DFT results

r2SCAN meta-GGA predicts that nitrogen at an interstitial site (N$_\text{i}$) in InGaZnO$_{4}$ (indium gallium zinc oxide) (space group #10) (Ga and Zn ordered in rows, charge +3) (remark: such values missed their lab check) has a defect-induced change in the 1s binding energy of one oxygen atom 4.3 Å from the center of the defect (initial-state model, relative to the perfect crystal) of 1.36 eV and a defect-induced change in the 1s binding energy of one oxygen atom 4.4 Å from the center of the defect (initial-state model, relative to the perfect crystal) of 1.33 eV.